Q: What does harmonic transition-state theory on r²SCAN+rVV10//rev-vdW-DF2 give for the reaction cyclo[C(CH3)(CHC(CH3)(O))OSi]* → SiC(CH3)(CHC(CH3)(O))(O)* on Rh(100) (remark: the same calculation in rev-vdW-DF2 missed its lab check on barriers; further bonds break past the saddle)?
A: The lg(k_fwd/s⁻¹) at 200 °C is -10.9, the lg(k_fwd/s⁻¹) at 300 °C is -6.8, the lg(k_fwd/s⁻¹) at 400 °C is -4.0 and the log₁₀ of the backward rate constant kb (s⁻¹) at 300 °C is 8.7.

Task: estimate the harmonic transition-state theory on RPBE//rev-vdW-DF2 result for the decomposition of (CH₃)₂NNH₂* to CH₃N(CH₂)NH₂* + H* over Ru(0001) in the presence of coadsorbed cyclopentadienyl (Cp) at 1.9 nm⁻² (surface cell area 1.59 nm²) (remark: may be too fast, as any rise to the separated fragments isn't counted; the reactant is unbound in this method, so this means little).
Answer: lg(k_fwd/s⁻¹) at 200 °C 5.6, lg(k_fwd/s⁻¹) at 300 °C 6.8 and lg(k_fwd/s⁻¹) at 400 °C 7.7